DFT results

r2SCAN run on VPt (P4/mmm) finished: bulk elastic modulus = 264 GPa
PBEsol run on tetragonal Y2Sr2O5 (P4/mmm, no. 123), with the lattice vectors of Sr2Sc2O5 finished: CBM effective mass = 0.38 m_e
PET-OMAD-S (machine-learned potential) run on Cd3Zn5Se4Te4 (R3m), -0.75% uniaxial strain along [0001] finished: volume = 27 A^3/atom
HSE06+D3 run on cubic Kr (Im-3m, no. 229) finished: E_onset (α = 10 μm⁻¹) = 9.199 eV, 589 nm reflectivity = 2.248 %, index of refraction n for 589 nm light = 1.353, k at 589 nm = 0.000, index of refraction n for 193 nm light = 1.430, k at 193 nm = 0.000 [measured: Kr (solid, Fm-3m): refractive index 1.367 (at 589 nm, 67 K)]
r2SCAN run on tetragonal Pd9MnTa2 (I4/mmm, no. 139) (remark: not the ground state) finished: cell parameter a = 5.547 angstrom, c-axis length = 23.54 angstrom, crystallographic density Dx = 12.61 g/cm^3, mean nearest-neighbor separation = 2.751 angstrom, shortest center-to-vertex distance in the Pd coordination polyhedron = 2.739 angstrom, longest Pd–neighbour distance in the first coordination sphere = 2.827 angstrom
r2SCAN run on cubic AlAgPtSc (F-43m, no. 216), with the lattice vectors of ScPtCuAl finished: C44 = 75.73 GPa, Poisson's ratio (Hill) = 0.385, isotropic aggregate VP = 5.111 km/s, polycrystalline shear wave velocity = 2.212 km/s, Debye temperature from elastic constants = 299.2 K
vdW-DF3-opt2 run on tetragonal Nb2RhIrBa2F2 (P-4m2, no. 115), with the lattice vectors of Ba2IrRhSb2F2 finished: average DOS within approximately ±0.2 eV of the Fermi level = 1.078 states/eV per atom
PBEsol run on tetragonal In8NiSc2 (P4/mmm, no. 123) finished: bulk elastic modulus = 73 GPa
PBEsol run on TiO2(B) (C2/m, no. 12) (remark: doubtful) finished: reciprocal of the direction-averaged inverse hole effective mass = 3.801 m_e [measured: TiO2 (anatase, I41/amd): hole mass 0.8 m_e]
MACE-MPA-0 (machine-learned potential) run on tetragonal Mo5W4Al (P4/mmm, no. 123) finished: ΔHf = 0.0 eV per atom
PET-OMAD-S (machine-learned potential) run on Ru2As3P (Pm) finished: volume = 16 A^3/atom
r2SCAN run on tetragonal Co4TaSc3 (P4/mmm, no. 123), under biaxial strain of -1% in the (001) plane finished: (001) out-of-plane strain = 1.208 %
r2SCAN+D3(BJ) run on As2SO2 (P1), P1 order with 56% unlike pairs finished: ΔHf = -0.9 eV per atom
CHGNet 0.3.0 (machine-learned potential) run on trigonal InNiTlF6 (P312, no. 149) finished: GH = 9.73 GPa, aggregate Young's modulus Y (VRH) = 26.61 GPa, C11 = 59.12 GPa, C12 = 36.46 GPa, C13 = 24.37 GPa, C33 = 33.45 GPa
AM05 run on monoclinic Bi2SSe2 (C2/m, no. 12) (remark: doubtful) finished: CBM effective mass = 0.15 m_e
HSE06 run on triclinic Co3Fe3Mn2Hf4 (P-1, no. 2) finished: average DOS within approximately ±0.4 eV of the Fermi level = 0.329 states/eV per atom, DOS spin polarization near EF = 14.97 %, maximum site-projected spin moment = 3.214 μ_B